Computed values

the loss of one H atom from adsorbed N2H4 to the Mo(321) surface, leaving NH2NH* and H* was studied in RPBE//rev-vdW-DF2, where its forward activation barrier from the adsorbed reactant equals 0.81 eV and its Ea,app (from the gas-phase reactant) equals -0.33 eV. the reaction CCHCHCHCHC* → 2 CHCHC* on Ru(10-15) was studied in rev-vdW-DF2 (remark: this method missed its lab check), where its forward activation barrier from the adsorbed reactant equals 0.71 eV. Within rev-vdW-DF2, the surface reaction [Rh(CH3C(O)CHC(CH2)O)(acac)]_ad → [Rh(acac)]_ad + [CH3C(O)CHC(CH2)O]_ad on the (211) facet of Rh (acac: acetylacetonate) (remark: this method missed its lab check) is found to have a forward activation barrier from the adsorbed reactant of 0.90 eV.